Calculated properties

HSE12s gives a film with its surfaces parallel to the (001) planes of LuVO₄ (lutetium orthovanadate) (slab thickness of about 8 Å, indexed in the ordered cell, O atoms nearest the surface replaced with Se) a max. atomic spin moment ms of 0.870 μ_B.
HSE06 predicts that Ti substituting for Nb in Ta5NbRh2 [P-4m2] (1 in 4) has an electronic density of states near the Fermi level (within about 0.4 eV) of 0.416 states/eV per atom.
r2SCAN gives a (110)-oriented surface of Hf-Au-Cu compound Hf₂Au₃Cu [P4mm, #99] (slab thickness = 7.4 Å) a mean nearest-neighbor separation of 2.784 Å, a geometric slab thickness excluding atomic radii of 5.065 Å and a closest atom–atom distance of 2.717 Å.
AM05 gives a (010)-oriented surface of hafnium niobium titanium oxide HfNbTi₂O₈ [Cmmm, #65] (slab thickness = 10.0 Å) (remark: doubtful) a work function of 4.43 eV.
PBEsol predicts that substitutional bromine on the selenium site (BrSe) in a sheet of ZnSnSSe (25% Br-doped) (remark: doubtful) has a work function of 4.82 eV.
PBEsol gives ordered Sc₀.₇₅Al₀.₂₅N [Pmmn, #59] an average volume per atom of 10.5 Å³ per atom.
HSE06 gives GaIn₅N₃PAs₂ [Cm, #8] (remark: doubtful: it includes the strain energy of another functional's geometry) a mixing energy relative to In₆N₃PAs₂ and Ga₆N₃PAs₂ in the P31m structure of -44.05 meV per atom.
PBEsol gives the neutral magnesium vacancy (VMg) (14-fold site) in Mg-Rh-Au-Cu compound Mg₄Rh₂AuCu [R3̄m, #166] (supercell of 32 atoms) an electronic density of states near the Fermi level (within about 0.4 eV) of 0.373 states/eV per atom.
PBEsol predicts that Sr2TiO3F2 [P4/nmm] has a directional harmonic mean hole mass ⟨1/mh*⟩⁻¹ of 1.463 m_e, a Hill shear modulus of 41.74 GPa, a Young's modulus (Voigt–Reuss–Hill average) of 109.6 GPa, an elastic stiffness constant C11 of 174.4 GPa and an elastic stiffness constant C12 of 69.74 GPa.
PBEsol predicts that the neutral copper vacancy (VCu) (14-fold site) in Ti-Ta-Ru-Cu compound Ti₄TaRu₃Cu₂ [Cm, #8] (supercell of 30 atoms) has an electronic density of states near the Fermi level (within about 0.4 eV) of 0.717 states/eV per atom.
r2SCAN predicts that a neutral germanium antisite on the indium site (GeIn) in indium nickel germanide InNiGe [F4̄3m, #216] (supercell of 24 atoms) has a mean outward relaxation of the nearest neighbours around the defect of -0.155 Å and a displacement d_max of the most displaced host atom of 0.155 Å.
LDA predicts that a (101̄0)-oriented surface of osmium boride Os₂B₃ [P6₃/mmc, #194] (slab thickness = 10.1 Å) has an electronic density of states near the Fermi level (within about 0.2 eV) of 0.273 states/eV per atom.